Simulation summary

HfZrS2Te2 (Pm) by PBE+D3(BJ) -> lattice constant a 6.227 Å, lattice constant b 3.742 Å, lattice constant c 6.492 Å, density 6.464 g/cm³, mean distance to the nearest neighbour 2.647 Å, β of the conventional cell 90.05 °